{"formula": "α-Bi2SeO5", "sg": "Aem2", "case": "+1.6% biaxial strain in the (001) plane", "xc": "PBE+D3(BJ)", "energy relative to the unstrained cell [meV/atom]": 1.935, "mean in-plane stress, positive in tension [GPa]": 1.154}
{"formula": "tetragonal FePt₂Ni", "sg": "No. 123", "case": "+0.75% shear strain between [100] and [001]", "xc": "PET-OMat-S (machine-learned potential)", "energy relative to the unstrained cell [meV/atom]": 0.285, "shear stress [GPa]": 0.886}
{"formula": "orthorhombic Fe₆Co₅Ni", "sg": "No. 65", "case": "-0.5% biaxial strain in the (001) plane", "xc": "CHGNet 0.3.0 (machine-learned potential)", "remark": "doubtful: it relaxed to a cell whose proportions differ from the given one's by over 8%", "energy relative to the unstrained cell [meV/atom]": 0.227, "mean in-plane stress, positive in tension [GPa]": -0.575}
{"formula": "GeSi2O6", "sg": "C222", "case": "+2% biaxial strain in the (010) plane", "xc": "rigid-ion Morse (force field)", "energy relative to the unstrained cell [meV/atom]": 6.672, "mean in-plane stress, positive in tension [GPa]": 3.581}
{"formula": "monoclinic SnGe₃SSe₃", "sg": "No. 6", "case": "+3.6% uniaxial strain along [010], other dimensions held", "xc": "rev-vdW-DF2", "energy relative to the unstrained cell [meV/atom]": 6.889, "uniaxial stress, positive in tension [GPa]": 2.556}
{"formula": "ordered W₀.₅Mo₀.₅S₂", "case": "isolated sheet, +0.75% uniaxial strain along a shortest lattice vector", "xc": "Stillinger-Weber (force field)", "energy relative to the unstrained cell [meV/atom]": 0.545, "uniaxial stress, positive in tension [N/m]": 0.820}
{"formula": "orthorhombic Ba₃SrZr₂O₈", "sg": "No. 38", "case": "+3% uniaxial strain along [001]", "xc": "SevenNet-l3i5 (machine-learned potential)", "energy relative to the unstrained cell [meV/atom]": 6.861, "uniaxial stress, positive in tension [GPa]": 4.074}
{"formula": "antimony(III) sulfide", "case": "isolated sheet, +1% biaxial strain in its plane", "xc": "PBEsol+D3", "energy relative to the unstrained cell [meV/atom]": 1.663, "mean in-plane stress, positive in tension [N/m]": 1.002}
{"formula": "rhombohedral TiNbCN", "sg": "No. 160", "case": "+1.12% shear strain between [1-100] and [0001]", "xc": "MACE-MPA-0 (machine-learned potential)", "energy relative to the unstrained cell [meV/atom]": 0.681, "shear stress [GPa]": 1.882}
{"formula": "Al2O3", "sg": "R3m", "case": "-0.75% biaxial strain in the (0001) plane", "xc": "SevenNet-l3i5 (machine-learned potential)", "energy relative to the unstrained cell [meV/atom]": 1.819, "mean in-plane stress, positive in tension [GPa]": -4.248}
{"formula": "quartz (silicon dioxide)", "sg": "No. 154", "case": "+2% biaxial strain in the (0001) plane, other dimensions held", "xc": "DFT (PBEsol)", "energy relative to the unstrained cell [meV/atom]": 1.597, "mean in-plane stress, positive in tension [GPa]": 1.354}
{"formula": "aluminium nitride", "case": "+0.75% biaxial strain in the (0001) plane", "xc": "DFT (PBE)", "energy relative to the unstrained cell [meV/atom]": 1.497, "mean in-plane stress, positive in tension [GPa]": 3.272}